First-principles data

* K3Mn2Br3Cl4 in Immm: r2SCAN+U+rVV10 electrons per atom (filled shells, Cl 3p) 5.7, band centre from the valence band top (filled shells, Cl 3p) -1.93 eV
* Mo₂Nb₃Ti₂ in C2/m: DFT (r2SCAN) elastic constant (C44) 29.2 GPa, elastic constant (C55) 46.1 GPa, elastic constant (C66) 58.9 GPa, elastic constant (C15) -20.1 GPa, elastic constant (C25) -9.5 GPa, elastic constant (C35) 8.8 GPa
* scheelite-type potassium perrhenate: DFT (r2SCAN) elastic constant (C11) 40.5 GPa, elastic constant (C12) 18.5 GPa, elastic constant (C13) 17.4 GPa, elastic constant (C33) 41.1 GPa, elastic constant (C44) 15.6 GPa, elastic constant (C66) 16.4 GPa
* Al₅Ni₄Zn in P4/mmm: DFT (r2SCAN) volume 12.3 Å³ per atom
* ordered Cd₀.₅Zn₀.₅Te₀.₇₅Se₀.₂₅ in C2: hybrid DFT (HSE06) calculated least direct gap 1.76 eV, calculated band gap with spin-orbit coupling 1.52 eV, calculated least direct gap with spin-orbit coupling 1.52 eV
* AsFr₂Rb in P6₃/mmc: r2SCAN+rVV10 nearest neighbours (Rb–As) 3.52 Å, nearest neighbours (Fr–Fr) 3.90 Å
* C₁₆H₈F₆O₆S₂ in P1̄: r2SCAN+rVV10 field gradient Vzz (S) 6.61 ×10²¹ V/m², field gradient's asymmetry (S) 0.54, quadrupole coupling size (S) 11.1 MHz, highest NQR line (S) 5.81 MHz
* La₄MgPd₁₅ in P4/mmm: DFT (r2SCAN) volume 17.9 Å³ per atom